| Formula | Symmetry | Theory | ω$_{LO}$,max [cm^-1] |
|---|---|---|---|
| Fe3OF5 | C2/m | r²SCAN+U and HSE06 | 703 |
| Y$_2$Cu$_2$O$_5$ | C2/m, no. 12 | r²SCAN and HSE06 | 723 |
| BiIn$_2$Te$_4$ | P4/nnc, no. 126 | r²SCAN and r²SCAN+rVV10 | 197 |
| Sr$_2$Ni(PO$_4$)$_2$ | P2$_1$/c, no. 14 | r²SCAN+U and HSE06 | 1158 |
| BaMnV$_2$O$_8$ | C2/m, no. 12 | r²SCAN+U and HSE06 | 984 |
| KFeCl$_3$ | Pnma, no. 62 | r²SCAN+U and HSE06 | 314 |
| CoPdPt$_2$O$_6$ | Cmmm, no. 65 | r²SCAN+U and HSE06 | 735 |
| Gd$_2$Ge$_2$O$_7$ | Fd$\bar{3}$m, no. 227 | r²SCAN and HSE06 | 688 |
| Mg$_6$NiMnO$_8$ | P4/mmm, no. 123 | r²SCAN+U and HSE06 | 702 |
| PtAuF$_6$ | P$\bar{1}$, no. 2 | r²SCAN and HSE06 | 643 |
| La$_2$Hf$_2$O$_7$ | P2$_1$, no. 4 | DFT-r2SCAN | 782 |
| La$_4$Al$_2$O$_9$ | P2$_1$/c, no. 14 | DFT-r2SCAN | 888 |
| BaSr2CrF8 | P-1 | r²SCAN+U and HSE06 | 522 |
| EuHgSnS$_4$ | Ama2, no. 40 | PBEsol+U | 381 |
| EuMg$_2$Sb$_2$ | P$\bar{3}$m1, no. 164 | PBEsol+U | 253 |
| Bi2MgO4 | C2/m | DFT-r2SCAN | 616 |
| AlVF$_5$ | Immm, no. 71 | r²SCAN+U and HSE06 | 813 |
| CuCr4TiSe8 | F-43m | r²SCAN+U and HSE06 | 306 |
| KAu(SO$_4$)$_2$ | C2/c, no. 15 | DFT-r2SCAN | 1349 |
| LaYIn$_2$Se$_4$ | P2/m, no. 10 | r²SCAN and r²SCAN+rVV10 | 209 |
| MnNbO$_3$F | P2$_1$/m, no. 11 | r²SCAN+U and HSE06 | 997 |
| Ge2SeS | Pmc21 | r²SCAN and r²SCAN+rVV10 | 323 |
| Zn4MnTe4Se | I-4 | r²SCAN+rVV10 and PBEsol+U | 220 |
| TlNdS$_2$ | R$\bar{3}$m, no. 166 | r²SCAN and r²SCAN+rVV10 | 279 |